Calculated properties

Ti$_{3}$Rh$_{4}$Au (R-3m), neutral missing Au atom (v$_{Au}$), 32-atom host supercell | r2SCAN+SOC | N(E) within ~0.4 eV of E$_{F}$ 0.686 states/eV per atom
YScIrNi (F-43m), (110) surface, 6.9 Å film | v2-sregTM (remark: doubtful) | N(E) within ~0.2 eV of E$_{F}$ 0.772 states/eV per atom
NbPtGe (P-6m2) | PBEsol | N(E) within ~0.4 eV of E$_{F}$ 0.676 states/eV per atom
Sc2PtPd (Fm-3m), (110) surface, 13.8 Å film | r²SCAN | average nearest-neighbour interatomic distance 2.774 Å | film thickness t from the outermost nuclear positions 11.68 Å | shortest interatomic contact 2.660 Å
Ca3UO6 (R-3), neutral U vacancy (site 1 of 2), 40-atom cell | PBEsol | net μ$_{spin}$ per cell 6 Bohr magnetons | max. atomic spin moment m$_{s}$ 0.887 Bohr magnetons
(110) HfPd$_{2}$Ag surface (P4/mmm), 7.2 Å thick layer | r²SCAN (remark: doubtful) | N(E) within ~0.2 eV of E$_{F}$ 0.420 states/eV per atom
(110) LaScZn$_{2}$ surface (P4/mmm), 9.7 Å thick layer | HSE12s (remark: doubtful) | N(E) within ~0.2 eV of E$_{F}$ 0.829 states/eV per atom
ScAsSe (I4/mmm), neutral C interstitial defect (C$_{i}$), vs. pure elements, 30 atoms/cell | r2SCAN+D3(BJ) (remark: doubtful) | defect formation energy 4.26 eV
Cr$_{2}$Rh$_{5}$, film, in (001) orientation,, thickness ≈ 10 Å, indexed as {11-23} in the underlying hexagonal cell | PBEsol | net magnetization 0.19 μB/atom
Hf$_{2}$Ti$_{2}$Al$_{3}$ (Cmmm), neutral missing Al atom (v$_{Al}$), 28-atom host supercell | HSE06 | N(E) within ~0.4 eV of E$_{F}$ 0.462 states/eV per atom
SrPt$_{2}$B (P3$_{2}$12), N replacing B (N$_{B}$), sublattice concentration 1/9 | HSE06 | N(E) within ~0.4 eV of E$_{F}$ 0.264 states/eV per atom
(110) MgAgCl$_{3}$ surface (P2$_{1}$/m), 13.1 Å thick layer | r²SCAN | ionization energy 6.91 eV
Y$_{4}$ZrSi$_{3}$ (P-31m), Hf replacing Zr (Hf$_{Zr}$), sublattice concentration 1/4 | SevenNet-0 (machine-learned potential) | energy of substitution 0.14 eV
(110) Y$_{5}$Ir$_{4}$Ni surface (P4/mmm), 9.4 Å thick layer | PBEsol | workfunction 3.58 eV
(110) LaYAu$_{4}$ surface (P4/mmm), 10.6 Å thick layer | r²SCAN | average nearest-neighbour interatomic distance 2.989 Å | film thickness t from the outermost nuclear positions 8.503 Å | shortest interatomic contact 2.922 Å
(100) Ba$_{2}$MgAs$_{2}$ surface (Cmc2$_{1}$), 6.8 Å thick layer | SCAN+rVV10 | calculated electronic band gap 0.26 eV
Hf$_{3}$S$_{2}$Se$_{3}$Te (Cm), ultrathin sheet, 1L | HSE06+D3 | EA 4.73 eV
(100) Li$_{2}$HgSiSe$_{4}$ surface (I-42m), 8.6 Å thick layer | HSE06 | calculated electronic band gap 1.36 eV
Y$_{8}$GeP$_{3}$Te$_{4}$ (R-3m), Br replacing Te (Br$_{Te}$) (site 1 of 2), sublattice concentration 1/8 | PET-OMat-S (machine-learned potential) | energy of substitution 0.22 eV
CaFeIrP$_{2}$ (I-4m2), neutral P antisite on the Fe site (P$_{Fe}$), 25-atom host supercell | PBEsol | N(E) within ~0.4 eV of E$_{F}$ 0.468 states/eV per atom
(100) BaIn$_{4}$Bi$_{2}$ surface (P4$_{2}$/mnm), 9.1 Å thick layer | HSE06 | calculated electronic band gap 0.00 eV
CaCuP$_{2}$, film, in (100) orientation,, ~10 Å thick, indexed on the ordered crystal's axes, outermost Ca replaced by La | HSE06 | N(E) within ~0.2 eV of E$_{F}$ 0.261 states/eV per atom | spin polarization near the Fermi level 21.33 % | max. atomic spin moment m$_{s}$ 0.052 Bohr magnetons
(100) KFeAs surface (P4/nmm), 3.8 Å thick layer | PBEsol | calculated electronic band gap 0.00 eV
Sc$_{8}$Si$_{3}$Te$_{4}$Se (R-3m), Bi replacing Sc (Bi$_{Sc}$) (next to 3 Si and 3 Te), sublattice concentration 1/16 | rev-vdW-DF2 | N(E) within ~0.4 eV of E$_{F}$ 0.355 states/eV per atom